[DFT-r2SCAN] Ba₄SrAg₅ (P4/mmm): wavelength of the reflectance dip = 650 nm, reflectivity at the dip wavelength = 26 %
[r2SCAN+rVV10] C16H13IN2S (P-1): number of 2p electrons per carbon atom in filled states = 2.8, barycentre of the filled part of the C 2p band referenced to the valence band edge E_v = -5.36 eV, number of 1s electrons per hydrogen atom in filled states = 0.7, barycentre of the filled part of the H 1s band referenced to the valence band edge E_v = -6.48 eV, number of 2p electrons per nitrogen atom in filled states = 2.9, barycentre of the filled part of the N 2p band referenced to the valence band edge E_v = -6.92 eV